## BiInSe2(0001) surface (space group R-3m)
r2SCAN+rVV10 results
surface energy: 0.33 J/m2

## CaSn8 (space group P-3m1)
r2SCAN meta-GGA results
bulk modulus: 41 GPa

## MgTi(BO3)2 (space group R-3)
r2SCAN meta-GGA results
energy of formation: -2.92 eV/atom

## FeCo2Pd3 (space group P-3m1)
r2SCAN meta-GGA results
net moment: 1.34 μB/atom

## ZnMnO2 (space group P3m1)
HSE06 hybrid DFT results
computed least direct gap: 1.71 eV
density: 5.02 g/cm³
energy above competing phases: 15 meV/atom

## IrSi2O6 (space group P-1)
HSE06 hybrid DFT results
computed least direct gap: 1.79 eV

## Ta3W (space group P4/mmm)
r2SCAN meta-GGA results
net moment: 0.00 μB/atom

## Sn4C (space group P6/m)
r2SCAN meta-GGA results
density: 6.59 g/cm³
energy above competing phases: 138 meV/atom
cohesive energy: 3.99 eV/atom
states at Fermi level: 0.43 per eV per atom